DFT results

| Crystal | Case | Functional | Remark | Result |
|---|---|---|---|---|
| underdense amorphous InGaZnO₄ of density 5.24 g/cm³ | Ga atom (bonded to 4 O; 3.92 Å from the defect) at an O vacancy (charge 0; the missing O was bonded to 1 In, 1 Ga and 1 Zn; nearest metals Zn at 1.6 Å, Ga at 1.8 Å, In at 2.5 Å, Zn at 2.6 Å and In at 3.1 Å) | LAK on r²SCAN geometries | such values missed their lab check; a learned potential made the glass | ⁷¹Ga C_Q -11.2 MHz |
| a-SiO₂ with a surface OH coverage of 4.1 per nm² | reaction Mo(CO)6 → Mo(CO)5* + CO at a full inhibitor layer of butyltrihydroxysilane (bound by Si(nBu)(OH)3 + H* → SiC4H11O2* + H2O; 2.8 per nm²), less one molecule per cell,, A = 1.45 nm², P = 10 Pa | transition-state theory on r²SCAN+rVV10 | not checked against measurements; an unconfirmed saddle; one patch of a glass that a learned potential made; the separated products may be too high; the slab has a lower form; with estimated vibrations | lg(r_net / s⁻¹) per site, competing pathways excluded, T = 150 °C -8.0; lg(r_net / s⁻¹) per site, competing pathways excluded, T = 250 °C -6.6; lg(r_net / s⁻¹) per site, competing pathways excluded, T = 350 °C -5.7 |